Hg3Pb2S2Te3 in Cm / r2SCAN / avg. NN distance at the Pb site (4 neighbors) 3.059 angstrom
PbTl2Se3 in #12 / PBEsol / avg. NN distance at the Pb site (4 neighbors) 2.984 angstrom